{"formula": "Be2Pb2As3P", "sg": "R3m", "xc": "r²SCAN", "remark": "doubtful: the cell and its end members may not have kept one structure", "mixing enthalpy with respect to R3m BePbAs2 and R3m BePbP2 [meV atom⁻¹]": 14.05}